Computed values

ZrNb<sub>2</sub>O<sub>7</sub> (space group C2/c) by r2SCAN+rVV10 => volume 12 Å³/atom
SrBS<sub>3</sub> (space group P-1), non-spin-polarized by r2SCAN meta-GGA => volume 23 Å³/atom